Computed values

PBEsol on HSE06 geometries gives La on Zr's site next to La on Zr's site in ZrSiO4 [I41/amd] (charge -1, spin 1/2, about Cs symmetry, nucleus: Zr with 8 O at 2.08 to 2.32 Å, 4.53 Å from the atom with the most spin) a quadrupole coupling eQVzz/h of ⁹¹Zr of -22.7 MHz and a net spin on the atom (in its Voronoi cell) of -0.003 electrons. optB88-vdW on rev-vdW-DF2 geometries gives an ordered monolayer of the amine C10H6F17N (R-NH2 → RNH2*, R = 1H,1H,2H,2H-perfluorodecyl) on pristine Pt(111) (grafting density 3.75 molecules/nm², 1 per simulation cell) (remark: this kind of calculation missed its lab check; such changes were mostly too negative; noisy by about 0.05 eV) a change in work function on coating of -2.07 eV. HSE06 on r2SCAN geometries predicts that an O atom (bonded to 2 In and 2 Ga; to 1 In and 2 Ga without the defect; 2.62 Å from the defect) at an O vacancy holding two H (charge 0; as two H on metals; the missing O was bonded to 2 In and 2 Ga; nearest metals Ga at 1.6 Å, Ga at 1.9 Å, In at 2.9 Å, In at 3.4 Å and In at 3.5 Å) in amorphous 3:2:1 indium-gallium-zinc oxide (remark: such values missed their lab check; a learned potential made the glass; includes a lasting rearrangement of the glass) has a quadrupole coupling C_Q of ¹⁷O of -3.53 MHz. DFT-r2SCAN predicts that diffusion of chlorine along a Σ7 (321)[$\bar{1}$11] symmetrical tilt grain boundary in face-centered cubic iridium (remark: this method missed its lab check) has a migration barrier of the pair of substitutional Cl and a vacancy on Ir sites (along [-111]) of 2.29 eV and a migration barrier of the pair of substitutional Cl and a vacancy on Ir sites (along [1-45]) of 2.50 eV.